Compound	Space group	Method	Result
Ba3SrZn2As2Sb2	Pm	hybrid DFT (HSE06)	average distance between Ba and its 2 nearest neighbours 3.194 Å; average distance between Sr and its 2 nearest neighbours 3.078 Å
Ba$_{5}$CaSi$_{2}$O$_{2}$	Imm2	DFT (r2SCAN)	average distance between Ba and its 2 nearest neighbours 2.727 Å
BaSr$_{3}$Co$_{2}$Pd$_{2}$N$_{2}$	Fmmm	DFT (r2SCAN)	average distance between Ba and its 2 nearest neighbours 2.828 Å
Ba$_{7}$CaCd$_{2}$	P1	DFT (r2SCAN)	average distance between Ba and its 2 nearest neighbours 3.620 Å